An O atom (bonded to 2 In and 2 Ga; 2.76 Å from the defect) at an O vacancy (charge 0; the missing O was bonded to 1 In, 1 Ga and 1 Zn; nearest metals Ga at 1.8 Å, In at 2.1 Å, Zn at 2.4 Å, Ga at 2.8 Å and Ga at 3.2 Å) in amorphous InGaZnO4 was studied in DFT (r2SCAN) (remark: such values missed their lab check; a learned potential made the glass; it may ionize in a larger cell), where its oxygen-17 quadrupolar coupling C_Q equals 2.79 MHz and its ηQ equals 0.54.